Simulation summary

[MS2] tetragonal KScHf2O6 (P4/mmm, no. 123) (remark: doubtful: it includes the strain energy of another functional's geometry): formation energy from the elements = -3.14 eV atom⁻¹
[GGA-PBE] orthorhombic ordered AlP0.5As0.5 (Pmn21, no. 31): formation energy from the elements = -0.59 eV atom⁻¹
[PBE+D3(BJ)] trigonal Bi2Te (P-3m1, no. 164): formation energy from the elements = -0.09 eV atom⁻¹
[LDA] tetragonal PdRu2Si3 (P4mm, no. 99): formation energy from the elements = -0.51 eV atom⁻¹
[MACE-MPA-0 (machine-learned potential)] tetragonal LaAgOS (P4/nmm, no. 129): formation energy from the elements = -2.09 eV atom⁻¹
[LAK] cubic LiCu (Pm-3m, no. 221): formation energy from the elements = 0.06 eV atom⁻¹
[GGA-PBE] orthorhombic Pb2AsNbO6 (Pmm2, no. 25): formation energy from the elements = -1.61 eV atom⁻¹
[GGA-PBEsol] Sb2Se2Te, atomically thin sheet: formation energy from the elements = -0.20 eV atom⁻¹
[PBE+U] orthorhombic CsNiHfF7 (Cmcm, no. 63): formation energy from the elements = -3.42 eV atom⁻¹
[GGA-PBEsol] MgOsO3 (R-3) (remark: doubtful): formation energy from the elements = -1.58 eV atom⁻¹
[GGA-PBEsol] monoclinic ordered RuSn0.5Si0.5 (P21, no. 4): formation energy from the elements = -0.29 eV atom⁻¹
[SevenNet-l3i5 (machine-learned potential)] trigonal SnGe2Se2Te (P-3m1, no. 164): formation energy from the elements = -0.24 eV atom⁻¹
[SCAN] orthorhombic GeSi2O6 (C222, no. 21) (remark: doubtful: it includes the strain energy of another functional's geometry): formation energy from the elements = -2.62 eV atom⁻¹
[PET-MAD-S 1.6 (machine-learned potential)] Y2Sc2GaN5 (I4/mmm): formation energy from the elements = -1.65 eV atom⁻¹
[RPBE] rutile-type ZrO2 (P42/mnm) (remark: doubtful: it includes the strain energy of another functional's geometry): formation energy from the elements = -3.23 eV atom⁻¹ [observed: ZrO2 (phase not stated): formation enthalpy -1090 kJ/mol (298 K)]
[LDA] monoclinic Sc3Al2GaN6 (C2/m, no. 12) (remark: doubtful: it includes the strain energy of another functional's geometry): formation energy from the elements = -1.66 eV atom⁻¹